We ran PET-OMat-S (machine-learned potential) on RuAg3Co2 (P3m1, No. 156) and found that its bulk modulus is 136 GPa.
We ran DFT-PBEsol on Rh3Au (Pm-3m, No. 221) and found that its bulk modulus is 257 GPa.
We ran MACE-MPA-0 (machine-learned potential) on Cd2BiSbO6 (R-3, No. 148) and found that its bulk modulus is 116 GPa.
We ran DFT (r2SCAN) on ZrNb2N (P4/nmm, No. 129) and found that its bulk modulus is 199 GPa.
When Al4GeO4 (Cmc21) is calculated with SevenNet-l3i5 (machine-learned potential), the bulk modulus is 89 GPa.
We ran DFT-PBEsol on Cd2SnS3 (C2/c, No. 15) and found that its bulk modulus is 74 GPa.
When Sc2CoSn (P4/mmm, No. 123) is calculated with MACE-MPA-0 (machine-learned potential), the bulk modulus is 83 GPa.
We ran SevenNet-0 (machine-learned potential) on Y2AuAg3 (P4mm) and found that its bulk modulus is 75 GPa.
We ran PET-MAD-S 1.6 (machine-learned potential) on Sr2CN2Cl2 (P-3m1, No. 164) and found that its bulk modulus is 22 GPa.
When CsSrBi (P4/nmm) (at 3 GPa) is calculated with SG4, the bulk modulus is 26 GPa.
When Cd2ZnSe2Te (P3m1) is calculated with MACE-MPA-0 (machine-learned potential), the bulk modulus is 42 GPa.
We ran PET-OMAD-S (machine-learned potential) on ZrPt2In (Pm-3m, No. 221) and found that its bulk modulus is 133 GPa.
We ran DFT-PBEsol on TaMnPd6 (P4/mmm) and found that its bulk modulus is 203 GPa.
We ran PET-OMat-S+D3(BJ) (machine-learned potential) on ZrSn2PtSe8 (P2/m) and found that its bulk modulus is 37 GPa.
When Cs2IrBr5 (P4/mmm, No. 123) is calculated with MACE-MPA-0 (machine-learned potential), the bulk modulus is 8 GPa.
We ran SevenNet-l3i5 (machine-learned potential) on LiTaO2 (R3m, No. 160) and found that its bulk modulus is 185 GPa.
When SrCa3O4 (Pm-3m, No. 221) is calculated with hybrid DFT (HSE06), the bulk modulus is 114 GPa.
When hafnium monosulfide (P63/mmc, No. 194) is calculated with DFT-PBEsol, the bulk modulus is 164 GPa.
We ran hybrid DFT (HSE06) on Zr6RuIn2 (P-62m) and found that its bulk modulus is 104 GPa.
We ran hybrid DFT (HSE06) on HfTi2Zn3 (P4/mmm, No. 123) and found that its bulk modulus is 119 GPa.
When Ca4SbS2Cl (I4/mmm, No. 139) (lattice fixed to that of Ca4AsS2Cl) is calculated with DFT (r2SCAN), the bulk modulus is 61 GPa.
We ran SevenNet-l3i5 (machine-learned potential) on In7PBi4Sb2 (R3m) and found that its bulk modulus is 39 GPa.
When BaO (Fm-3m) is measured, the bulk modulus is 70.7 GPa (298 K, adiabatic). When rocksalt barium oxide (Fm-3m, No. 225) is calculated with optPBE-vdW, the bulk modulus is 71 GPa.
We ran hybrid DFT (HSE06) on Ni2AuAgSn4 (P2/m, No. 10) and found that its bulk modulus is 99 GPa.